[r2SCAN+D3(BJ)-ATM] (010) monoclinic Ba6NO3F2 surface (C2/m), t_film = 17.6 Å: work function = 2.34 eV
[DFT-HSE06] orthorhombic Ba5Ga2Sb (Fmmm), point defect La_Ba (4-fold site), substituted fraction x = 1/20: density of states within about 0.4 eV of the Fermi level = 0.716 states/eV per atom
[OFR2] Ni5GeAs2, (001)-cut slab, thickness: approx. 11 Å, indexing: ordered cell, substitution: P for outermost As: work function = 5.16 eV
[DFT-r2SCAN] tetragonal Pt12GaSn3 (P4/mmm), point defect Au_Pt (site 2 of 5), substituted fraction x = 1/24: substitution energy = 0.74 eV
[MACE-MPA-0 (machine-learned potential)] pyrochlore iridate Y2Ir2O7, point defect P_O (next to 2 Ir), substituted fraction x = 1/28 (remark: doubtful): substitution energy = 3.88 eV
[DFT (LDA)] (001) orthorhombic Ba2SrS3 surface (Immm), t_film = 13.2 Å: electron affinity = 2.12 eV
[DFT-PBEsol] (010) monoclinic PbCdOCl2 surface (P21/c), t_film = 6.0 Å: surface energy = 0.17 J/m2
[DFT (LDA)] orthorhombic Rb2Li4SbBi (Pmm2), point defect V_Rb^{0} (site 2 of 2), supercell size: 32 atoms, reference: pure elements (remark: doubtful: it includes the strain energy of another functional's geometry): formation energy = 1.85 eV
[r2SCAN+rVV10] tetragonal Ta2NbAl9 (I4/mmm), point defect Fe_Al (site 4 of 4), substituted fraction x = 1/36: density of states within about 0.4 eV of the Fermi level = 0.210 states/eV per atom, spin polarisation near the Fermi level = -12.81 %, net spin moment of the cell = 4.097 μB, largest spin moment on one atom = 3.186 μB
[r2SCAN+rVV10] Zr2PdNi3In2 (P-4m2), neutral Ni vacancy (site 3 of 3), 32-atom cell, from the pure elements: formation energy = 0.61 eV
[vdW-DF-C09] (010) orthorhombic KCNS surface (Pbcm), t_film = 9.9 Å: electron affinity = 1.57 eV
[SCAN] rhombohedral Ag3Al4 (R3m) (remark: doubtful): density of states within about 0.4 eV of the Fermi level = 0.276 states/eV per atom